1. substitutional defect Cr_W in an unsupported 2H-WTe2 sheet one monolayer thick: dielectric-dependent range-separated hybrid r²SCAN (remark: such values missed their lab check) (-/0) level relative to the valence band maximum 1.34 eV, (-/0) level's depth below the conduction band minimum 0.57 eV, (0/-1) charge transition level relative to the vacuum level -3.87 eV
2. Si2N2O in Cmc21, vacancy of O next to a vacancy of Si, in its lowest form at each charge: DD-r²SCAN (remark: the spin is unsure; not checked against measurements) (-/0) level relative to the valence band maximum 3.29 eV, pressure coefficient of the (0/-1) charge transition level with respect to the valence band edge 23 meV/GPa, pressure dependence of the (0/-1) level depth below EC, d(EC − ET)/dP 41 meV/GPa
3. two adjacent substitutional P atoms on Se sites within the same Se layer of suspended single-layer 2H-WSe2: dielectric-dependent range-separated hybrid r²SCAN (remark: such values missed their lab check) (-/0) level relative to the valence band maximum 0.87 eV, (-/0) level's depth below the conduction band minimum 1.71 eV, (0/-1) charge transition level relative to the vacuum level -4.90 eV, (2-/-) level relative to the valence band maximum 1.82 eV, (2-/-) level's depth below the conduction band minimum 0.76 eV, (-1/-2) charge transition level relative to the vacuum level -3.95 eV
4. zinc-blende GaP in F-43m, vanadium (V, which isn't a vacancy) on Ga's site, in its lowest form at each charge: DD-r²SCAN (remark: not checked against measurements) (-/0) level relative to the valence band maximum 1.67 eV, pressure coefficient of the (0/-1) charge transition level with respect to the valence band edge 9 meV/GPa, pressure dependence of the (0/-1) level depth below EC, d(EC − ET)/dP -27 meV/GPa
5. ordered Mg0.5Zn0.5Se in P-4m2, No. 115, As_Se defect, ordered phase of the alloy: hybrid DFT (HSE06) (remark: the host's gap may be too narrow; not checked against measurements) (0/+) level relative to the valence band maximum 0.45 eV, (0/+) level's depth below the conduction band minimum 2.49 eV, (-/0) level relative to the valence band maximum 1.22 eV, (-/0) level's depth below the conduction band minimum 1.72 eV
6. zinc oxide (ZnO), Al_Zn-Cu_Zn, most stable configuration of each charge state: DD-r²SCAN (remark: its two charges lie on unlike sites or axes; not checked against measurements) (0/+) level relative to the valence band maximum 2.96 eV, pressure coefficient of the (+1/0) charge transition level with respect to the valence band edge 1 meV/GPa, pressure dependence of the (+1/0) level depth below EC, d(EC − ET)/dP 14 meV/GPa
7. c-boron arsenide, Au_B defect: r²SCAN with HSE06 band edges (remark: spin-orbit coupling matters here, and is left out; less sure for a partly filled d or f shell) (0/+) level relative to the valence band maximum 0.48 eV, (0/+) level's depth below the conduction band minimum 1.35 eV, (-/0) level relative to the valence band maximum 1.03 eV, (-/0) level's depth below the conduction band minimum 0.80 eV
8. α-quartz germanium dioxide, Mg_Ge defect, m = 4 μB (q = +2) and 3 μB (q = +1), metastable geometry for q = +2 and +1: DD-r²SCAN (remark: the same atoms are lower as another defect) (+/2+) level relative to the valence band maximum 1.88 eV, (+/2+) level's depth below the conduction band minimum 5.94 eV
9. θ-alumina in C2/m, No. 12, V_Al defect, at the Al site with 4 O neighbors (average distance 1.77 Å), spin moment 3 μB in the +2 charge state and 2 μB in the +1 charge state: DD-r²SCAN (remark: the same atoms are lower as another defect; the spin is unsure) (+/2+) level relative to the valence band maximum 1.15 eV, (+/2+) level's depth below the conduction band minimum 7.50 eV
10. ordered Hf0.5Zr0.5O2 in Cmmm, No. 65, Pt_Zr defect: hybrid DFT (HSE06) (remark: spin-orbit coupling matters here, and is left out; less sure for a partly filled d or f shell; a charge may not be stable; the host's gap may be too narrow) (+/2+) level relative to the valence band maximum 0.28 eV, (+/2+) level's depth below the conduction band minimum 5.08 eV, (-/0) level relative to the valence band maximum 3.34 eV, (-/0) level's depth below the conduction band minimum 2.02 eV, (2-/-) level relative to the valence band maximum 3.49 eV, (2-/-) level's depth below the conduction band minimum 1.87 eV
11. baddeleyite (zirconia), Ca_Zr-Ge_Zr, most stable configuration of each charge state: DD-r²SCAN (remark: the pair may not be bound; its two charges lie on unlike sites or axes; not checked against measurements) (4-/2-) level relative to the valence band maximum 4.74 eV, pressure coefficient of the (-2/-4) charge transition level with respect to the valence band edge 49 meV/GPa, pressure dependence of the (-2/-4) level depth below EC, d(EC − ET)/dP -47 meV/GPa
12. added W atom in hydrogenated amorphous silicon carbide with 42% H (SiC:H), cell average, taking the minimum-energy configuration from each cell: r²SCAN+rVV10 on r²SCAN geometries (remark: not checked against measurements; the glass is a bond-switching model; an electronic state is unsure; inside a band) (+/2+) level relative to the valence band maximum -0.12 eV